Calculated properties

Q: What does LDA give for an Al-for-Ge substitution in GeTi2 (I4/mcm, #140) (1 in 8)?
A: The average DOS within approximately ±0.4 eV of the Fermi level is 0.794 states/eV per atom.